Relaxed structures from a DFT study of Ru substituting for Al at the coincidence interface of Al-terminated θ-CuAl2(001) with O-terminated α-quartz SiO2(0001)

They can include metastable forms and reference structures, such as a clean host or a free molecule. Learned potentials proposed many of the starting structures, and made any amorphous part.

A slab (Al59Cu30O60RuSi25, net moment 1.7 μB), relaxed in r2SCAN with the first 33 atoms held:
175
Lattice="6.0007 6.0007 0 -12.0015 6.0007 0 0 0 34.44" pbc="T T F"
Si 0.973 8.276 14.96
Si -8.948 5.575 15.169
Si -3.844 6.82 15.224
Si -0.735 3.488 15.343
Si -7.188 10.127 15.366
O -0.461 8.734 15.455
O -10.153 6.341 15.935
O -2.442 6.659 16.078
O 3.544 3.689 16.25
O -8.274 4.513 16.232
O -5.091 6.608 16.162
O 2.003 7.923 16.155
O 0.512 3.317 16.334
O -2.027 3.926 16.295
Al -1.923 8.589 16.326
O -5.868 10.186 16.315
Al -11.251 5.637 17.222
Cu -9.641 8.009 17.177
Al -3.192 2.905 17.411
Al -2.028 5.475 17.397
Cu 2.129 6.307 17.576
Al 0.736 4.32 17.81
Al -5.433 6.169 17.845
Al 3.356 4.197 17.956
Al -7.807 4.883 18.028
Cu -5.854 8.768 18.124
Cu 0.384 1.928 18.578
Cu -5.693 3.621 18.627
Al 4.371 6.695 18.581
Al -0.073 6.829 18.58
Al -7.758 7.617 18.769
Cu -3.624 4.786 19.001
Al -4.044 9.908 18.999
O -8.612 7.804 6.537
O -3.502 9.71 6.497
O -0.251 0.674 6.575
O -3.267 3.974 6.569
O 1.556 5.708 6.676
O -10.896 6.508 7.411
O -6.267 7.832 7.605
O -2.166 4.129 7.74
O 2.676 5.836 7.828
Si -4.073 9.252 7.903
Si -7.908 7.771 7.985
Si -3.745 4.031 8.114
O -5.75 9.102 8.08
Si -0.334 0.576 8.187
Si 1.146 5.425 8.216
O -3.458 7.803 8.33
O -4.451 5.329 8.739
O -4.333 2.748 8.848
O 0.859 3.968 8.789
O -8.239 6.424 8.814
O 5.206 5.306 9
O -8.239 9.002 8.992
O -0.681 1.85 9.093
O 0.293 6.518 9.053
O -3.816 10.294 9.143
Si -3.895 6.704 9.401
Si -0.027 3.115 9.834
Si -7.514 10.152 9.841
Si -8.952 5.438 9.856
Si 0.898 7.782 9.877
O -2.596 6.331 10.294
O -1.21 4.04 10.399
O -5.058 7.264 10.375
O -0.263 8.589 10.645
O 3.322 4.898 10.69
O -7.793 4.752 10.751
O -9.934 6.251 10.874
O 1.945 7.183 10.948
O -6.464 9.515 10.902
O 0.882 2.593 11.07
Si -1.934 5.208 11.224
Si -5.685 8.235 11.478
Si -6.905 3.726 11.586
Si 2.694 5.964 11.699
Si -10.464 7.373 11.901
O -3.097 4.441 12.051
O -0.875 5.971 12.176
O -5.732 4.553 12.341
O -6.717 7.328 12.345
O -4.506 8.784 12.449
O 1.613 5.114 12.58
O 3.81 6.693 12.603
O -1.873 9.016 12.704
O -9.247 7.946 12.825
O 0.419 0.742 12.907
Si -4.308 4.618 13.085
Si 0.271 5.688 13.273
Si -3.314 9.239 13.383
Si -7.778 7.761 13.475
Si -1.003 0.797 13.673
O -4.024 6.044 13.836
O -9.485 4.76 13.882
O 0.762 7.034 13.977
O -7.144 9.104 14.12
O -4.252 3.468 14.194
O -0.402 4.702 14.352
O -1.113 2.176 14.515
O -7.862 6.652 14.665
O 4.766 5.63 14.764
O -3.392 8.397 14.838
Cu -1.879 8.477 18.858
Cu -9.747 6.351 19.2
Cu -1.038 4.226 19.521
Cu -4.06 7.395 19.515
Cu 2.045 7.694 19.585
Cu -7.022 10.339 19.699
Al -2.105 6.29 20.631
Al 0.953 5.418 20.731
Al -5.985 8.329 20.836
Al -0.165 2.248 20.914
Al -5.12 5.417 20.853
Al -0.096 8.351 20.899
Al -3.133 3.513 21.049
Al 2.885 3.488 20.963
Al 3.933 6.273 21.083
Al -7.915 6.367 21.081
Al -2.888 9.213 21.097
Al -4.905 11.158 21.145
Cu -10.043 7.345 21.923
Cu -1.02 4.356 22.003
Cu 1.944 7.38 22.027
Cu -6.991 4.339 22.058
Cu -4.024 7.311 22.059
Cu -7 10.282 22.137
Al -1.96 2.267 23.245
Al 1.049 3.338 23.206
Al -0.035 6.348 23.207
Al -0.049 0.359 23.311
Al -4.982 3.445 23.31
Al 2.92 5.221 23.331
Al -9.059 5.273 23.311
Al -3.094 5.313 23.265
Al -7.953 8.22 23.277
Al -4.967 9.337 23.317
Al -5.97 6.292 23.405
Al -1.918 8.235 23.353
Cu -0.963 4.305 24.388
Cu 2.002 7.285 24.409
Cu -7.072 4.284 24.495
Cu -10.004 7.311 24.474
Cu -3.963 7.38 24.474
Cu -7.005 10.274 24.536
Ru -4.772 5.098 25.505
Al -0.053 2.268 25.594
Al -3.061 3.371 25.563
Al 1.049 5.262 25.598
Al -7.93 6.337 25.633
Al -2.003 6.287 25.587
Al 4.035 6.37 25.619
Al 0.019 8.313 25.602
Al 2.952 3.323 25.716
Al -6.007 8.217 25.663
Al -3.078 9.382 25.686
Al -4.987 11.297 25.719
Cu -0.998 4.306 26.838
Cu -7.046 4.212 26.939
Cu -3.909 7.349 26.935
Cu 1.995 7.311 26.861
Cu -10.017 7.315 26.996
Cu -7.015 10.314 27.006
Al -5.901 6.199 27.656
Al -4.917 3.422 27.821
Al -3.092 5.226 27.815
Al -1.706 8.008 27.834
Al -7.783 8.071 27.849
Al -0.251 0.558 27.863
Al 1.031 3.408 27.882
Al -9.071 5.223 27.909
Al 2.883 5.26 27.876
Al -4.907 9.38 27.913
Al -2.123 2.438 27.963
Al 0.148 6.143 28.046

A slab (Al59Cu30O60RuSi25, net moment 1.7 μB), relaxed in r2SCAN with the first 33 atoms held:
175
Lattice="6.0007 6.0007 0 -12.0015 6.0007 0 0 0 34.44" pbc="T T F"
Si 0.973 8.276 14.96
Si -8.948 5.575 15.169
Si -3.844 6.82 15.224
Si -0.735 3.488 15.343
Si -7.188 10.127 15.366
O -0.461 8.734 15.455
O -10.153 6.341 15.935
O -2.442 6.659 16.078
O 3.544 3.689 16.25
O -8.274 4.513 16.232
O -5.091 6.608 16.162
O 2.003 7.923 16.155
O 0.512 3.317 16.334
O -2.027 3.926 16.295
Al -1.923 8.589 16.326
O -5.868 10.186 16.315
Al -11.251 5.637 17.222
Cu -9.641 8.009 17.177
Al -3.192 2.905 17.411
Al -2.028 5.475 17.397
Cu 2.129 6.307 17.576
Al 0.736 4.32 17.81
Al -5.433 6.169 17.845
Al 3.356 4.197 17.956
Al -7.807 4.883 18.028
Cu -5.854 8.768 18.124
Cu 0.384 1.928 18.578
Cu -5.693 3.621 18.627
Al 4.371 6.695 18.581
Al -0.073 6.829 18.58
Al -7.758 7.617 18.769
Cu -3.624 4.786 19.001
Al -4.044 9.908 18.999
O -8.609 7.796 6.537
O -3.506 9.717 6.499
O -0.245 0.694 6.577
O -3.26 3.974 6.571
O 1.532 5.702 6.671
O -10.895 6.519 7.419
O -6.267 7.829 7.607
O -2.165 4.125 7.748
O 2.662 5.831 7.814
Si -4.077 9.254 7.903
Si -7.908 7.765 7.986
Si -3.746 4.031 8.114
O -5.754 9.101 8.079
Si -0.337 0.58 8.187
Si 1.135 5.422 8.214
O -3.46 7.806 8.328
O -4.451 5.33 8.737
O -4.343 2.748 8.842
O 0.852 3.965 8.792
O -8.235 6.417 8.816
O 5.192 5.304 8.982
O -8.241 8.996 8.993
O -0.687 1.845 9.105
O 0.286 6.516 9.055
O -3.823 10.295 9.145
Si -3.895 6.705 9.399
Si -0.031 3.113 9.839
Si -7.515 10.15 9.836
Si -8.954 5.436 9.858
Si 0.896 7.78 9.875
O -2.594 6.332 10.29
O -1.214 4.038 10.405
O -5.056 7.264 10.377
O 3.326 4.894 10.692
O -0.26 8.587 10.653
O -7.798 4.745 10.752
O -9.933 6.254 10.875
O 1.95 7.181 10.939
O -6.457 9.519 10.893
O 0.881 2.594 11.074
Si -1.939 5.209 11.224
Si -5.686 8.237 11.475
Si -6.908 3.723 11.59
Si 2.694 5.963 11.696
Si -10.466 7.373 11.904
O -3.107 4.445 12.046
O -0.883 5.972 12.18
O -5.74 4.554 12.348
O -6.724 7.333 12.338
O -4.511 8.784 12.453
O 1.607 5.116 12.573
O 3.806 6.693 12.605
O -1.877 9.011 12.705
O -9.252 7.947 12.831
O 0.415 0.739 12.905
Si -4.313 4.62 13.086
Si 0.268 5.689 13.272
Si -3.317 9.238 13.384
Si -7.779 7.762 13.475
Si -1.006 0.797 13.672
O -4.026 6.045 13.836
O -9.486 4.76 13.883
O 0.761 7.035 13.976
O -7.144 9.104 14.12
O -4.252 3.469 14.194
O -0.401 4.703 14.354
O -1.113 2.177 14.514
O -7.861 6.65 14.663
O 4.765 5.63 14.765
O -3.393 8.397 14.84
Cu -1.886 8.476 18.866
Cu -9.763 6.344 19.184
Cu -1.038 4.301 19.523
Cu -4.08 7.397 19.542
Cu 2.051 7.716 19.565
Cu -7.045 10.335 19.701
Al -2.105 6.335 20.654
Al -5.145 5.422 20.85
Al 0.923 5.446 20.789
Al -6.018 8.322 20.848
Al -0.202 2.317 20.895
Al 2.824 3.492 20.936
Al -0.097 8.398 20.872
Al -7.979 6.366 21.047
Al -3.131 3.517 21.055
Al 3.912 6.292 21.066
Al -2.89 9.203 21.125
Al -4.918 11.139 21.146
Cu -10.113 7.353 21.899
Cu -1.052 4.42 22.032
Cu 1.926 7.389 22.009
Cu -7.007 4.374 22.059
Cu -4.036 7.299 22.107
Cu -7.044 10.291 22.115
Al -2.012 2.304 23.246
Al 0.959 3.374 23.217
Al -8.082 8.282 23.238
Al -0.123 0.379 23.27
Al 2.858 5.236 23.298
Al -9.116 5.301 23.291
Al -3.139 5.262 23.292
Al -6.112 6.397 23.288
Al -0.068 6.428 23.272
Al -4.996 9.337 23.336
Al -5.095 3.328 23.382
Al -1.963 8.289 23.421
Cu -1.08 4.311 24.437
Cu -10.116 7.338 24.437
Cu 2.024 7.282 24.412
Cu -7.124 4.43 24.488
Cu -4.106 7.291 24.513
Cu -7.061 10.284 24.495
Ru -0.287 8.1 25.436
Al -0.133 2.296 25.624
Al -3.152 3.354 25.58
Al 2.824 3.38 25.636
Al -5.051 5.225 25.635
Al 0.889 5.362 25.621
Al 4.011 6.346 25.624
Al -8.08 6.434 25.648
Al -2.009 6.37 25.668
Al -6.126 8.269 25.692
Al -3.069 9.309 25.7
Al -5.023 11.258 25.657
Cu 1.981 7.275 26.842
Cu -1.095 4.332 26.927
Cu -7.132 4.38 26.913
Cu -10.123 7.323 26.933
Cu -7.099 10.318 26.945
Cu -4.065 7.299 27
Al -5.145 3.234 27.644
Al -3.269 5.096 27.825
Al -1.877 8.233 27.843
Al -0.23 0.439 27.863
Al -2.068 2.309 27.886
Al 0.962 3.405 27.906
Al -9.199 5.226 27.895
Al 2.804 5.233 27.872
Al -6.173 6.405 27.885
Al -0.072 6.423 27.876
Al -8.041 8.245 27.895
Al -5.021 9.392 27.933

A slab (Al59Cu30O60RuSi25, net moment 1.7 μB), relaxed in r2SCAN with the first 33 atoms held:
175
Lattice="6.0007 6.0007 0 -12.0015 6.0007 0 0 0 34.44" pbc="T T F"
Si 0.973 8.276 14.96
Si -8.948 5.575 15.169
Si -3.844 6.82 15.224
Si -0.735 3.488 15.343
Si -7.188 10.127 15.366
O -0.461 8.734 15.455
O -10.153 6.341 15.935
O -2.442 6.659 16.078
O 3.544 3.689 16.25
O -8.274 4.513 16.232
O -5.091 6.608 16.162
O 2.003 7.923 16.155
O 0.512 3.317 16.334
O -2.027 3.926 16.295
Al -1.923 8.589 16.326
O -5.868 10.186 16.315
Al -11.251 5.637 17.222
Cu -9.641 8.009 17.177
Al -3.192 2.905 17.411
Al -2.028 5.475 17.397
Cu 2.129 6.307 17.576
Al 0.736 4.32 17.81
Al -5.433 6.169 17.845
Al 3.356 4.197 17.956
Al -7.807 4.883 18.028
Cu -5.854 8.768 18.124
Cu 0.384 1.928 18.578
Cu -5.693 3.621 18.627
Al 4.371 6.695 18.581
Al -0.073 6.829 18.58
Al -7.758 7.617 18.769
Cu -3.624 4.786 19.001
Al -4.044 9.908 18.999
O -8.613 7.805 6.537
O -3.502 9.713 6.497
O -0.252 0.679 6.575
O -3.266 3.975 6.569
O 1.551 5.708 6.676
O -10.897 6.514 7.412
O -6.268 7.834 7.604
O -2.166 4.129 7.742
O 2.674 5.836 7.826
Si -4.075 9.254 7.903
Si -7.909 7.771 7.985
Si -3.746 4.033 8.113
O -5.752 9.104 8.079
Si -0.336 0.579 8.187
Si 1.144 5.426 8.216
O -3.459 7.806 8.329
O -4.452 5.331 8.738
O -4.337 2.75 8.845
O 0.857 3.968 8.789
O -8.239 6.424 8.813
O 5.204 5.307 8.996
O -8.24 9.003 8.992
O -0.684 1.85 9.096
O 0.291 6.518 9.054
O -3.818 10.296 9.143
Si -3.895 6.705 9.4
Si -0.029 3.115 9.835
Si -7.514 10.154 9.84
Si -8.952 5.439 9.856
Si 0.897 7.783 9.876
O -2.596 6.332 10.293
O -1.211 4.041 10.401
O -5.058 7.265 10.375
O -0.262 8.589 10.648
O -7.794 4.751 10.75
O 3.323 4.899 10.69
O -9.933 6.253 10.874
O 1.947 7.185 10.945
O -6.462 9.517 10.9
O 0.881 2.593 11.07
Si -1.936 5.21 11.224
Si -5.687 8.236 11.477
Si -6.906 3.726 11.587
Si 2.693 5.965 11.698
Si -10.465 7.374 11.901
O -3.101 4.443 12.049
O -0.879 5.973 12.179
O -5.735 4.554 12.344
O -6.72 7.33 12.342
O -4.509 8.784 12.451
O 1.609 5.115 12.575
O 3.808 6.693 12.605
O -1.875 9.016 12.703
O -9.25 7.947 12.827
O 0.417 0.742 12.905
Si -4.31 4.619 13.085
Si 0.269 5.689 13.272
Si -3.316 9.239 13.383
Si -7.779 7.762 13.474
Si -1.004 0.797 13.673
O -4.025 6.044 13.836
O -9.486 4.761 13.883
O 0.762 7.034 13.977
O -7.144 9.104 14.12
O -4.252 3.468 14.193
O -0.402 4.701 14.352
O -1.113 2.176 14.515
O -7.862 6.651 14.663
O 4.767 5.63 14.764
O -3.392 8.397 14.838
Cu -1.884 8.476 18.866
Cu -9.752 6.342 19.181
Cu -1.028 4.251 19.514
Cu -4.096 7.403 19.539
Cu 2.039 7.693 19.582
Cu -7.033 10.354 19.718
Al -2.114 6.307 20.619
Al 0.957 5.43 20.738
Al -0.15 2.289 20.917
Al -5.109 5.399 20.872
Al -6.018 8.345 20.867
Al -0.1 8.396 20.884
Al -3.099 3.497 21.028
Al 2.883 3.489 20.973
Al 3.93 6.307 21.093
Al -7.977 6.394 21.083
Al -2.883 9.225 21.106
Al -4.906 11.188 21.159
Cu -1.013 4.395 21.998
Cu -10.074 7.375 21.977
Cu 1.929 7.385 22.038
Cu -7.002 4.381 22.097
Cu -4.032 7.321 22.069
Cu -7.01 10.323 22.167
Al -1.977 2.304 23.241
Al 1.024 3.384 23.237
Al -3.067 5.315 23.226
Al -0.059 6.403 23.209
Al -0.075 0.403 23.337
Al -4.993 3.415 23.29
Al -9.078 5.314 23.343
Al 2.896 5.276 23.348
Al -6.081 6.435 23.284
Al -8.039 8.31 23.313
Al -4.98 9.378 23.335
Al -1.907 8.298 23.37
Cu -1.009 4.377 24.398
Cu -7.025 4.376 24.528
Cu -10.047 7.348 24.532
Cu -3.992 7.36 24.454
Cu 1.967 7.354 24.457
Cu -7.036 10.331 24.574
Al -3.048 3.409 25.496
Al -4.957 5.33 25.529
Al -0.101 2.331 25.621
Al 1.035 5.315 25.588
Al -1.834 6.512 25.568
Al -3.078 9.427 25.635
Al -7.999 6.395 25.701
Al 3.989 6.397 25.682
Al -6.045 8.265 25.679
Al 2.923 3.329 25.791
Al -5.041 11.32 25.782
Al 0.174 8.555 25.926
Cu -1.085 4.436 26.834
Cu -3.912 7.296 26.872
Cu -6.975 4.421 27.026
Cu 2.032 7.392 26.972
Cu -10.033 7.314 27.075
Cu -7.065 10.348 27.069
Ru -4.192 4.159 27.533
Al -0.333 0.653 27.905
Al -9.191 5.099 27.923
Al 2.742 5.223 27.91
Al 0.022 6.396 27.922
Al -7.718 8.035 27.925
Al -1.903 8.352 27.904
Al 0.859 3.381 27.977
Al -5.024 9.212 28.02
Al -2.159 2.612 28.099
Al -5.715 6.219 28.145
Al -2.575 5.769 28.333

A slab (Al59Cu30O60RuSi25, net moment 1.7 μB), relaxed in r2SCAN with the first 33 atoms held:
175
Lattice="6.0007 6.0007 0 -12.0015 6.0007 0 0 0 34.44" pbc="T T F"
Si 0.973 8.276 14.96
Si -8.948 5.575 15.169
Si -3.844 6.82 15.224
Si -0.735 3.488 15.343
Si -7.188 10.127 15.366
O -0.461 8.734 15.455
O -10.153 6.341 15.935
O -2.442 6.659 16.078
O 3.544 3.689 16.25
O -8.274 4.513 16.232
O -5.091 6.608 16.162
O 2.003 7.923 16.155
O 0.512 3.317 16.334
O -2.027 3.926 16.295
Al -1.923 8.589 16.326
O -5.868 10.186 16.315
Al -11.251 5.637 17.222
Cu -9.641 8.009 17.177
Al -3.192 2.905 17.411
Al -2.028 5.475 17.397
Cu 2.129 6.307 17.576
Al 0.736 4.32 17.81
Al -5.433 6.169 17.845
Al 3.356 4.197 17.956
Al -7.807 4.883 18.028
Cu -5.854 8.768 18.124
Cu 0.384 1.928 18.578
Cu -5.693 3.621 18.627
Al 4.371 6.695 18.581
Al -0.073 6.829 18.58
Al -7.758 7.617 18.769
Cu -3.624 4.786 19.001
Al -4.044 9.908 18.999
O -8.611 7.802 6.538
O -3.501 9.712 6.499
O -0.247 0.678 6.576
O -3.268 3.974 6.569
O 1.548 5.706 6.675
O -10.895 6.511 7.415
O -6.267 7.832 7.606
O -2.167 4.128 7.74
O 2.672 5.834 7.824
Si -4.074 9.252 7.903
Si -7.908 7.768 7.987
Si -3.746 4.031 8.114
O -5.751 9.102 8.079
Si -0.334 0.577 8.187
Si 1.143 5.424 8.216
O -3.459 7.804 8.329
O -4.451 5.329 8.74
O -4.335 2.748 8.848
O 0.857 3.967 8.791
O -8.237 6.421 8.815
O 5.202 5.305 8.995
O -8.239 9 8.994
O -0.683 1.848 9.096
O 0.291 6.518 9.053
O -3.818 10.293 9.145
Si -3.895 6.704 9.401
Si -0.029 3.114 9.835
Si -7.514 10.152 9.84
Si -8.953 5.437 9.857
Si 0.897 7.781 9.877
O -2.596 6.332 10.294
O -1.213 4.039 10.399
O -5.058 7.264 10.376
O -0.262 8.589 10.647
O 3.323 4.896 10.691
O -7.796 4.75 10.754
O -9.935 6.253 10.873
O 1.945 7.182 10.947
O -6.461 9.517 10.899
O 0.879 2.593 11.072
Si -1.936 5.208 11.224
Si -5.686 8.236 11.477
Si -6.906 3.725 11.588
Si 2.694 5.963 11.699
Si -10.466 7.373 11.902
O -3.1 4.442 12.05
O -0.877 5.97 12.177
O -5.734 4.553 12.344
O -6.72 7.33 12.343
O -4.508 8.784 12.451
O 1.611 5.114 12.579
O 3.809 6.693 12.604
O -1.874 9.014 12.704
O -9.25 7.946 12.826
O 0.417 0.74 12.907
Si -4.31 4.618 13.085
Si 0.27 5.688 13.273
Si -3.315 9.238 13.384
Si -7.779 7.762 13.475
Si -1.004 0.797 13.673
O -4.024 6.044 13.836
O -9.485 4.76 13.882
O 0.761 7.034 13.977
O -7.145 9.105 14.119
O -4.252 3.468 14.195
O -0.403 4.703 14.354
O -1.114 2.177 14.514
O -7.862 6.651 14.664
O 4.764 5.631 14.766
O -3.391 8.397 14.839
Cu -1.886 8.479 18.879
Cu -9.75 6.357 19.194
Cu -1.035 4.247 19.512
Cu -4.085 7.401 19.545
Cu 2.039 7.69 19.59
Cu -7.032 10.332 19.68
Al -2.114 6.298 20.63
Al -5.141 5.416 20.848
Al 0.93 5.439 20.759
Al -0.185 2.274 20.903
Al 2.838 3.501 20.879
Al -6.017 8.329 20.861
Al -0.109 8.364 20.895
Al -3.111 3.498 21.05
Al 3.917 6.289 21.082
Al -7.95 6.354 21.077
Al -2.933 9.252 21.145
Al -4.945 11.172 21.105
Cu -10.079 7.369 21.854
Cu -1.021 4.369 22.02
Cu -7 4.345 22.095
Cu -4.04 7.314 22.088
Cu 1.933 7.385 22.054
Cu -7.048 10.293 22.088
Al 1.01 3.359 23.189
Al -3.032 5.308 23.247
Al -8.035 8.271 23.209
Al -1.951 2.252 23.287
Al -4.968 3.404 23.301
Al -9.136 5.293 23.337
Al 2.869 5.262 23.318
Al -6.072 6.39 23.308
Al -0.047 6.352 23.254
Al -5.01 9.401 23.345
Al -0.015 0.296 23.361
Al -1.931 8.247 23.377
Cu -1.01 4.311 24.449
Cu -10.011 7.382 24.397
Cu -6.988 4.33 24.502
Cu -4.017 7.296 24.473
Cu 1.985 7.332 24.477
Cu -7.116 10.263 24.469
Ru -4.843 11.118 25.496
Al -0.038 2.225 25.577
Al 2.877 3.369 25.625
Al -8.045 6.346 25.621
Al 4.055 6.328 25.622
Al -1.966 6.364 25.64
Al -3.106 9.408 25.631
Al -3.047 3.359 25.678
Al -4.946 5.261 25.652
Al 0.994 5.302 25.669
Al -6.033 8.322 25.653
Al -0.058 8.282 25.672
Cu -7.026 4.339 26.943
Cu -1.022 4.308 26.93
Cu -4.026 7.327 26.921
Cu -9.983 7.352 26.871
Cu -7.087 10.252 26.905
Cu 1.988 7.328 26.967
Al 0.061 0.219 27.671
Al -1.785 2.096 27.805
Al -9.161 5.261 27.841
Al -4.927 3.448 27.905
Al 1.037 3.362 27.873
Al 2.868 5.214 27.876
Al -3.082 5.271 27.909
Al -6.055 6.369 27.93
Al -0.176 6.458 27.893
Al -7.924 8.18 27.885
Al -2.032 8.329 27.923
Al -4.969 9.443 27.855
